Computed values

Q: What does r2SCAN+rVV10 give for Lu on the Sn site in 4H-SnS₂ (space group No. 186) (on 1 of 8 sublattice sites)?
A: The substitutional energy is -2.58 eV.